Calculated properties

[DFT (LDA)] Ba3Mg2 (space group P4/mmm), (101) surface, 12.6 Å film: WF = 1.40 eV
[RS-DDH] Cs₂In₄KO₄Rb (space group P1, No. 1): calculated E_gap = 1.58 eV
[AM05] Al₅InP₄Sb₂ (space group P3m1, No. 156), substitutional tin on the aluminum site (Sn_Al) (site 1 of 5), 1 in 15: D(E) averaged from about 0.4 eV below to about 0.4 eV above EF = 0.132 states/eV per atom
[DFT-PBEsol] ordered GeSe₀.₅Te₀.₅, substitutional bromine on the selenium site (Br_Se) in a sheet, under +0.75% of biaxial strain in its plane, 25% Br: geometric thickness (center to center of the outermost atoms) = 2.859 Å, avg. dopant–NN distance (3 neighbors) = 3.007 Å, change in the in-plane area per atom = 0.000 %
[DFT-r2SCAN] Cd₂CuGaTe₄ (space group I4̄2m, No. 121), substitutional aluminum on the cadmium site (Al_Cd), 1 in 8: substitution energy E_sub = 0.82 eV
[DFT-r2SCAN] FeNi2 (space group Cmcm), (001) surface, 5.2 Å film: D(E) averaged from about 0.2 eV below to about 0.2 eV above EF = 0.757 states/eV per atom, DOS spin polarization near EF = -63.56 %, maximum local spin moment = 3.310 μB
[DFT-PBEsol] Ba2TiRuO6 (space group P4/mmm), F substituting for O (next to 2 Ru), 1 in 18: D(E) averaged from about 0.4 eV below to about 0.4 eV above EF = 0.346 states/eV per atom
[r2SCAN+D3(BJ)] HfPd₃ (space group R3̄m, No. 166): D(E) averaged from about 0.4 eV below to about 0.4 eV above EF = 0.196 states/eV per atom
[DFT-r2SCAN] Sn5Ge3Si4 (space group P1), neutral Si vacancy (next to 2 Si and 2 Sn), 24-atom cell: average outward breathing displacement of the defect's nearest neighbours = -0.591 Å, largest displacement magnitude among host-lattice atoms = 2.162 Å
[MACE-MPA-0 (machine-learned potential)] Co₂IrRhZr₄ (space group Amm2, No. 38): K0 = 138 GPa
[rev-vdW-DF2] Ge₆Nb₂Ta(001) slab (space group C222, No. 21), 20.2 Å film (remark: doubtful: it includes the strain energy of another functional's geometry): γ_surf = 1.84 J m-2
[vdW-DF] γ-nickel(II) orthosilicate, substitutional niobium on the nickel site (Nb_Ni), 1 in 8 (remark: doubtful): calculated maximum bandgap in the neighbourhood of the Fermi energy = 0.497 eV
[vdW-DF-cx] Pd₇Pt₂(101̄0) slab (space group P6̄2m, No. 189), 19.7 Å film: D(E) averaged from about 0.2 eV below to about 0.2 eV above EF = 2.084 states/eV per atom
[DFT-r2SCAN] Al₃As₂P (space group Imm2, No. 44), substitutional titanium on the aluminum site (Ti_Al) (next to 2 As and 2 P), 1 in 15: total spin moment ms of the cell = 1 μB, maximum local spin moment = 0.849 μB
[DFT-r2SCAN] ZnO (space group F-43m), Ge substituting for Zn, 1 in 16: substitution energy E_sub = 2.09 eV
[DFT-PBEsol] In₄PtSr(110) slab (space group Cmcm, No. 63), 13.2 Å film: γ_surf = 0.88 J m-2
[PBEsol+DMFT] FFeO₄S (space group C2/c, No. 15), substitutional tin on the iron site (Sn_Fe), 1 in 4 (remark: not the ground state): long-time d-shell moment in the paramagnet (maximum over sites) = 4.789 μB, highest instantaneous on-site magnetic moment of the d electrons = 4.809 μB
[DFT-r2SCAN] Ag₂Al (space group Cm, No. 8), neutral missing aluminum atom (V_Al) (site 1 of 2), 36-atom cell: D(E) averaged from about 0.4 eV below to about 0.4 eV above EF = 0.274 states/eV per atom
[DFT-r2SCAN] CuO₆SrTe (space group P312, No. 149), neutral oxygen interstitial (Oᵢ), 27-atom cell: D(E) averaged from about 0.4 eV below to about 0.4 eV above EF = 0.193 states/eV per atom, DOS spin polarization near EF = 54.35 %, total spin moment ms of the cell = 2.996 μB, maximum local spin moment = 1.000 μB
[optB88-vdW] Ca₂IrRh₃ (space group R3̄m, No. 166), neutral missing iridium atom (V_Ir), 24-atom cell, from the pure elements (remark: doubtful: it includes the strain energy of another functional's geometry): defect formation energy = 1.48 eV
[PET-MAD-S 1.6 (machine-learned potential)] IrRh3 (space group Pmmm), neutral Rh-on-Ir antisite, 32-atom cell, Ir-rich: defect formation energy = 0.05 eV
[r2SCAN+rVV10] B3 beryllium telluride, substitutional platinum on the beryllium site (Pt_Be), 1 in 16 (remark: doubtful: the moment doesn't fit the electron count, so bands are partly filled on this k-mesh): total spin moment ms of the cell = 1.852 μB, maximum local spin moment = 0.578 μB
[DFT-PBEsol] FrCuO (space group Cmcm), F substituting for O, 12.5% F (remark: doubtful): total spin moment ms of the cell = 0.245 μB, maximum local spin moment = 0.024 μB
[SOGGA11] LuScFe4C4 (space group F222): ΔHf = -0.48 eV/atom